crystal	symmetry	method	result	observed
Ru2Rh	P63/mmc	r2SCAN meta-GGA	unit cell dimension a 2.705 Å; lattice constant c 12.86 Å; volumetric mass density 12.44 g cm⁻³; average nearest-neighbor distance 2.621 Å	-
Co<sub>2</sub>Cr	#194	DFT (PBEsol)	volumetric mass density 9.118 g cm⁻³; average nearest-neighbor distance 2.408 Å; unit cell dimension a 2.448 Å; lattice constant c 11.92 Å; mean Co-site bond distance (CN = 12) 2.451 Å	-
Zr<sub>6</sub>Si<sub>2</sub>P	#189	r2SCAN meta-GGA	theoretical band gap E<sub>g</sub> 0.00 eV	-
Heusler AlNi<sub>2</sub>Ti	-	HSE06 hybrid DFT	theoretical band gap E<sub>g</sub> 0.00 eV	band gap = 0 eV (Heusler, a metal, no gap)